DFT results

[binary-encounter-Bethe (BEB) theory on Hartree-Fock orbitals with an ωB97M-V threshold] gaseous GaHF, name: fluorohydridogallium (remark: not checked against measurements): Maxwellian-averaged ionization rate coefficient at an electron temperature of 2 eV = 1.4e-16 m³/s, Maxwellian-averaged ionization rate coefficient at an electron temperature of 3 eV = 9.6e-16 m³/s, Maxwellian-averaged ionization rate coefficient at an electron temperature of 5 eV = 5.6e-15 m³/s, Maxwellian-averaged ionization rate coefficient at an electron temperature of 10 eV = 2.8e-14 m³/s
[r2SCAN ΔSCF] monoclinic HfO2 [P21/c], interstitial W, charge +2, atom: W with 7 O at 2.05 to 2.32 Å and 3 Hf at 2.55 to 2.83 Å, part of the defect (remark: such values missed their lab check, which had only other elements): W 4f core-level shift with respect to W_Hf in the +2 charge state = -4.28 eV, initial-state term of ΔE_B(W 4f) (reference: W on the Hf site, defect charge +2) = -4.17 eV, core-hole screening contribution to the W 4f binding-energy shift with respect to substitutional W_Hf with charge +2 = -0.11 eV
[rev-vdW-DF2] cluster of 6 Ag atoms on adsorbate-free Ge(100) in the p(2×2) buckled-dimer reconstruction, unreacted with the surface (remark: the same calculation in r2SCAN+rVV10 missed its lab check; may include a change of the surface itself; an atom lies within the surface): energy of the heaped or upright form less the flat-lying form = 0.36 eV
[hybrid DFT (HSE06)] Ga-site Cu with added H close to the a-Al2O3/a-InGaZnO4 interface, 1.9 Å into the amorphous InGaZnO4 from interface 1 (remark: one site in one model; an unsure charge correction; includes a wider rearrangement of the stack; not checked against measurements): energy to release H to an interstitial site 4.7 Å into amorphous InGaZnO4, Fermi level at the CBM of amorphous InGaZnO4 = 0.31 eV
[PBE0-D3(BJ)//ωB97X-D3(BJ)] gas-phase dissociation ZrCl4(thf) → ZrCl3(thf) + Cl, thf: tetrahydrofuran (remark: not checked against measurements): bond strength (BDE, 0 K) = 4.70 eV
[optB88-vdW//rev-vdW-DF2] reaction IrCl3* + Si* → IrCl2* + SiCl* on Si-terminated IrSi(011) (axes b < a < c) (remark: this method puts whole depositions too far uphill; a bond is so stretched that an adsorbate may be little more than its pieces): ΔE of reaction with adsorbates at infinite separation = -0.68 eV
[DFT (r2SCAN)] Cu [Fm-3m], Mn on Cu's site at the extrinsic stacking fault on (111): Bader charge on Mn at the site closest to the fault plane = 0.70 e, distance between manganese and its closest atom, for Mn on the site nearest the fault plane = 2.555 Å, net atomic charge of Mn from Bader analysis, far from the fault = 0.70 e, nearest-neighbor distance of Mn far from the fault = 2.554 Å, relaxation volume Ω_rel in the bulk-like region distant from the fault = 3.5 Å^3
[r2SCAN-D4//ωB97X-D3(BJ)] gas-phase dissociation InMe2(NEt2) → InMe2 + NEt2 (remark: not checked against measurements): bond strength (BDE, 0 K) = 2.38 eV
[DD-r2SCAN] 4H-SiC [P63mc], Ga on Si's site next to a vacancy of C, on the hexagonal site of Si and the quasi-cubic site of C, net spin 0 μB at charge +1 and 1 μB at charge 0: total mass-weighted distortion ΔQ (+1/0) = 1.41 amu^½ Å, maximum atomic displacement between charge states +1 and 0 = 0.13 Å
[r2SCAN+rVV10] orthorhombic (Pca2_1) Hf0.5Zr0.5O2(001) ferroelectric capacitor with Zr(0001) electrodes at zero bias, 8 cation planes thick, ordered alloy, hcp Zr strained to fit the film, abrupt single-domain model, polarization counted from cubic fluorite, planes counted from the interface that the polarization points away from (remark: not checked against measurements; the electrode is strained by up to 6.6%; an electrode reconstructed): mean Bader charge per cation in cation plane 7 = 2.66 e, mean Bader charge per cation in cation plane 8 = 2.00 e
[DLPNO-CCSD(T)/CBS//B3LYP-D4 plus ωB97M-V/SMD solvation with no outer waters and a literature proton hydration energy] formation of the [AsO2(OH)2]⁻ anion by H⁺ release from aqueous [AsO(OH)3] (remark: the same calculation in ωB97M-V/SMD missed its lab check; the method's mean absolute error on like measurements is 4.4 log units): −log K_a at 25 °C = 4.9
[transition-state theory on rev-vdW-DF2//r2SCAN+rVV10] clean W(110), MoF6 adsorbed on a full inhibitor layer of aniline (bound by aniline → C6H6N* + ½ H2; 2.0 per nm²), 1.48 nm² cell, gas at 10 Pa (remark: not checked against measurements; with estimated vibrations): common logarithm of the fraction of sites occupied by the intact molecule at equilibrium at 400 °C, disregarding reactions = 0.0
[DFT (r2SCAN)] cubic cobalt disilicide [Fm-3m], fluorite-type structure, under a constant hydrostatic pressure of 4 GPa, in tension along [100], other stresses relaxed, stress and strain counted from the hydrostatic state (remark: run without spin, though a magnetic state lies lower at the highest stress; past the first instability in r2SCAN): transverse strain perpendicular to the loading direction and to [010] at 60% tensile strain = -10.6 %, transverse strain perpendicular to the loading direction and to [010] at 62.5% tensile strain = -10.7 %, transverse strain perpendicular to the loading direction and to [010] at 65% tensile strain = -10.8 %, transverse strain perpendicular to the loading direction and to [010] at 67.5% tensile strain = -10.9 %
[HSE06 on r2SCAN geometries] amorphous InGaZnO4 cooled from the melt at 3 K/ps, Zn atom (bonded to 4 O; to 5 O without the defect; 2.32 Å from the defect) at an O vacancy (charge +2; the missing O was bonded to 2 Ga and 2 Zn; nearest metals Ga at 2.1 Å, Zn at 2.2 Å, Zn at 2.3 Å, Ga at 2.3 Å and In at 3.4 Å) (remark: such values missed their lab check; a learned potential made the glass; the sign means little, as η is near 1): C_Q(⁶⁷Zn) = -17.2 MHz
[LAK on r2SCAN geometries] amorphous In-Ga-Zn oxide (In:Ga:Zn = 1:3:2), O atom (bonded to 1 In and 3 Zn; 3.31 Å from the defect) at an O vacancy (charge 0; the missing O was bonded to 2 In, 1 Ga and 1 Zn; nearest metals In at 1.4 Å, Ga at 1.6 Å, In at 2.5 Å, Zn at 2.6 Å and Ga at 3.7 Å) (remark: such values missed their lab check; a learned potential made the glass): oxygen-17 quadrupolar coupling C_Q = -2.80 MHz
[ωB97X-D3(BJ)] gaseous Zn(O2CH)2⁻, doublet, rearranged, anion of: bis(formato)zinc: ZPE correction = 1.237 eV
[r2SCAN with a full core hole] amorphous indium zinc oxide with an atomic In:Zn ratio of 1:1, O atom (neighbours Zn at 1.98 Å (which has 4 O), Zn at 1.99 Å (4 O), In at 2.12 Å (6 O), In at 2.38 Å (6 O)), defect-free, quenched sample 3, 1 eV broadening, energy scale calibrated to ZnO's measured peak (remark: not checked against measurements; a learned potential made the glass): cross section at the 1st of 2 maxima in the O K-edge NEXAFS spectrum = 1.29 Mb, maximum cross-section σ_max of O K-edge absorption peak 2 of 2 = 0.73 Mb
[optB88-vdW//rev-vdW-DF2] elementary step MoCl5* + SiCl3* → MoCl4* + SiCl4* on Si-terminated Mo3Si(110) (remark: this method puts whole depositions too far uphill): ΔE of reaction with adsorbates at infinite separation = 0.69 eV
[r2SCAN+rVV10] wz-Al0.67Sc0.33N with a cation-site B concentration of 16.7%, stress-free, one quasi-random Al24Sc16B8N48 cell, uniform polarization reversal through the layered hexagonal structure: P_s = ΔP/2 along the c axis = 102.6 μC/cm2, average relative displacement of anions and cations on polarization reversal = 0.927 Å, average effective charge carried by an anion during switching = -3.00 e
[DFT (r2SCAN)] tetragonal TiAlN2 [I4_1/amd], Cu incorporated on the N sublattice (Cu_{N}), an ordered alloy (remark: not checked against measurements): Cu impurity formation energy, referenced to bulk Cu and N2 = 8.54 eV
[rev-vdW-DF2] Ni(dmap)2 adsorbed on Ni/Si-terminated NiSi(111), dmap: 1-dimethylamino-2-propoxide (remark: some starts fell apart, so it may be short-lived): nearest-neighbour Ni_ads–Si_surf distance = 2.30 Å, d_min(Ni_ads-Ni_surf) = 2.48 Å, nearest-neighbour O_ads–Si_surf distance = 1.78 Å, maximum C-C bond length within the adsorbate = 1.53 Å, longest Ni–O bond in the adsorbed species = 2.09 Å, longest C–O bond in the adsorbed species = 1.46 Å
[r2SCAN+rVV10] hydrogen-covered silicon (110) surface, reaction SiH3(g) + H* → SiH4(g) (abstraction by a radical) at a surface Si atom, 1.25 nm² cell: change in zero-point energy from the separated reactants to the separated products = 0.06 eV
[DFT (r2SCAN)] am-In2O3, In atom (with a share of the trapped electrons; neighbours O at 2.06, 2.06 and 2.09 Å; nearest metal In at 3.23 Å; 2.96 Å from the defect) at interstitial H (charge -1; as a hydroxyl; nearest metals In at 2.6 Å, In at 2.6 Å, In at 2.8 Å, In at 2.9 Å and In at 3.0 Å) (remark: a learned potential made the glass; it may ionize in a larger cell; metals trap two of the electrons, and in HSE06 such forms are almost never as stable as charge +1; includes a lasting rearrangement of the glass): s-electron gain inside the atomic sphere vs. the same atom with no defect = 0.09
[ωB97M-V//ωB97X-D3(BJ)] gas-phase dissociative ionization e⁻ + IrCp(CO)(CNMe) → IrCp(CO) + CNMe⁺ + 2 e⁻, CNMe: methyl isocyanide (remark: not checked against measurements; a ground state's spin is unsure): reaction threshold energy from thermochemistry at 0 K = 14.29 eV
[DFT (r2SCAN)] amorphous gallium zinc oxide (Ga:Zn = 1:2 in atomic ratio) with interstitial hydrogen, charge -1, as a hydroxyl whose O is bonded to Zn at 1.93 Å, Zn at 2.00 Å, with the next O 1.95 Å from H (remark: a learned potential made the glass; this method's wavenumbers just missed their lab check): harmonic ν(O-H) = 3553 cm⁻¹, d(O–H) = 0.973 Å, Q_B(H) = 0.61 e
[transition-state theory on optB88-vdW//r2SCAN+rVV10 (no better than guessing on published processes)] clean Ru(0001) vs. amorphous SiO2 with 4.1 OH/nm², initial uptake of tricarbonyl(trimethylenemethane)ruthenium after the inhibitor iodoethane (100 Pa; a full layer wherever it stays), precursor at 10 Pa (remark: r2SCAN+rVV10 missed its lab check on sticking probabilities; first steps on ideal surfaces, not a film's selectivity; one patch of a glass that a learned potential made; the reference surface relaxed to a lower form; the slab has a lower form; this approach missed its lab check on selectivity; uptake on Ru(0001) is rough): log10 of the relative uptake rate on Ru(0001) versus SiO2 at 150 °C = -6.0
[LAK with a full core hole on r2SCAN geometries] amorphous multicomponent oxide with In, Ga and Zn cations in a mole ratio of 1:2:1, mean spectrum of 8 random O atoms, defect-free, quenched sample 4, 1 eV broadening, energy scale calibrated to ZnO's measured peak (remark: such values missed their lab check; a learned potential made the glass): E_onset (O K-edge, σ = 0.25 Mb) = 532.14 eV, O K-edge XAS centroid (528–548 eV) = 538.52 eV, O K-edge XAS peak position (only peak) = 534.2 eV
[PBE0-D3(BJ)/SMD//B3LYP-D4 with no outer waters] complexation of aqueous [Ta(O2)(OH)3(H2O)2] by H2O2 to form [Ta(O2)2(OH)(H2O)3] with loss of H2O, ligand, in any protonation state: peroxide (remark: not checked against measurements, and ωB97M-V/SMD's mean absolute error on binding constants is 8.1 log units): logarithmic equilibrium constant log K at 25 °C = -0.9
[RPBE//r2SCAN+rVV10] a-SiO2 with 4.1 Si-CH3 groups/nm², etch step (*O)3Si(CH3) + HCl(g) → (*O)2SiCl(CH3) + *OH (HCl breaking the Si-O back bond), at the Si that starts bonded to O at 1.61, O at 1.64, O at 1.66 and C at 1.84 Å, whose 1.66 Å bond breaks, 1.45 nm² cell (remark: r2SCAN+rVV10 missed its lab check on barriers; may include the release of crowding strain; one patch of a glass that a learned potential made; one site of one small amorphous model): activation barrier relative to the adsorbed reactants = 1.44 eV, transition-state energy minus the sum of the isolated reactant energies = 1.40 eV, back-reaction barrier = 2.42 eV
[HSE06-D3(BJ)//r2SCAN+rVV10] AlN(0001) with 0.75 ML NH2 + 0.25 ML NH3 on the surface Al atoms, reaction N-H* + Hf(NO3)4 → N-Hf(NO3)3* + HNO3, 1.00 nm² cell (remark: r2SCAN+rVV10 missed its lab check on barriers; a higher saddle may lie on the way; the polar slab has an unscreened field): transition-state level, with the zero of energy at the separated reactants = 1.23 eV
[DFT (r2SCAN)] polar orthorhombic (Pca21) HfO2 with Fe on 6.25% of the cation sites and compensating vacancies on 1.56% of the O sites, stress-free, one quasi-random Hf30Fe2O63 cell (remark: not checked against measurements): bulk modulus (Voigt–Reuss–Hill average) = 192 GPa, arithmetic mean of the Voigt and Reuss shear moduli = 104 GPa
[B2GP-PLYP-D3(BJ)//ωB97X-D3(BJ)] gas-phase dissociative electron attachment e⁻ + SeH(NEtMe) → Se(NEtMe)⁻ + H (remark: not checked against measurements): reaction threshold energy from thermochemistry at 0 K = 1.21 eV